Computed values

P-doped Σ3 (112)[11̄0] symmetric tilt grain boundary of fcc Cu, number of solute atoms per unit GB area = 1.6 nm⁻² / PBEsol (remark: the same calculation in r2SCAN missed its lab check) / strongest-binding-site segregation energy, relative to the most stable site in bulk Cu (negative if bound): -0.33 eV